With ωB97X-D3(BJ), we obtain for the protolysis of Ta(C5H5)(CO)4 with HI in the gas phase, yielding TaI(CO)4 + CpH a Ta–C interatomic distance for the bond that reacts in the first reactant of 2.39 Å, a Mayer's bond order for the reacting tantalum-carbon bond in the first-listed reactant of 1.89, a Ta Hirshfeld charge (first reactant) of 0.17 e, a length of the reacting H–I bond in the second reactant of 1.61 Å and a H-I Mayer BO (reacting bond, reactant 2) of 0.99.
Calculations on the gas-phase protolysis TaH3Cp2 + N2H4 → TaH3(NH2NH)Cp + CpH with ωB97X-D3(BJ) yield a Ta–C interatomic distance for the bond that reacts in the first reactant of 2.38 Å, a Mayer's bond order for the reacting tantalum-carbon bond in the first-listed reactant of 2.00, a Ta Hirshfeld charge (first reactant) of 0.25 e, a length of the reacting H–N bond in the second reactant of 1.02 Å and a H-N Mayer BO (reacting bond, reactant 2) of 0.99.